Calculated properties

Mn1 O12 P4 in P21
functional: r2SCAN+U
me*[100]: 3.5 m_0
effective electron mass in the b direction: 34 m_0

CuAs2Se in P3m1
functional: r2SCAN+rVV10
real part of the dielectric constant at a wavelength of 633 nm: 6.7
ε2 at 633 nm: 11

Ag1 Ga2 Y3 in P-3m1
functional: r²SCAN
orbital-resolved DOS at EF for Y 4d (eV⁻¹ per Y atom): 0.79
orbital-resolved DOS at EF for Ag 4d (eV⁻¹ per Ag atom): 0.089
orbital-resolved DOS at EF for Ga 4s (eV⁻¹ per Ga atom): 0.029
orbital-resolved DOS at EF for Ga 4p (eV⁻¹ per Ga atom): 0.27

CsPuSnTe3 in P21/m
functional: r2SCAN+rVV10
magnetization: 0.24 T

Au1 Co3 Hf2 Zr6 in C222
functional: r²SCAN
orbital-resolved DOS at EF for Hf 5d (eV⁻¹ per Hf atom): 0.94
orbital-resolved DOS at EF for Zr 4d (eV⁻¹ per Zr atom): 1.09
orbital-resolved DOS at EF for Co 3d (eV⁻¹ per Co atom): 0.69
orbital-resolved DOS at EF for Au 5d (eV⁻¹ per Au atom): 0.11

Cr1 Nb1 P1 in Pnma
functional: r²SCAN
absolute value of the nuclear quadrupole coupling constant of chromium: 6.16 MHz
highest nuclear quadrupole resonance frequency of chromium: 3.09 MHz
phosphorus electric field gradient (Vzz): 1.67 ×10²¹ V/m²
η of the EFG at P: 0.48

Ta4 W3 in Cm
functional: r²SCAN
modulus of elasticity in shear: 85.6 GPa
Young's modulus: 230 GPa
Poisson's coefficient ν: 0.34
mass density: 17.8 g/cm^3
bulk modulus: 246 GPa
universal elastic anisotropy index: 0.07

Ca4GeSe5 in I4
functional: r2SCAN+rVV10
volume: 25.4 Å³/atom

Pt1 Si1 Ti1 in P21/m
functional: r²SCAN
average Ti Bader charge: 1.47 e
average Pt Bader charge: -1.69 e
average Si Bader charge: 0.22 e

C3H3CuN2 in P21/c
functional: r2SCAN+rVV10
bulk modulus K: 15 GPa

Ce1 Cl6 Pd1 in P-1
functional: r2SCAN+rVV10 shifted to the HSE06 gap
calculated absorption onset relative to the band gap: 0.08 eV
direct-transition absorption onset at α = 10 × 10⁴ cm⁻¹: 2.43 eV
optical absorption coefficient for vertical transitions at a wavelength of 589 nm: 4.4 per μm
ideal solar cell efficiency for a 0.5 μm thick absorber with direct absorption only: 21.9 %

ScZr3N in Pm-3m
functional: r²SCAN
volume-normalised absorption cross-section of a small spherical particle in water over 400–700 nm: 14 μm²/μm³
volume-normalised absorption cross-section of a small spherical particle in water over 700–1350 nm: 6.9 μm²/μm³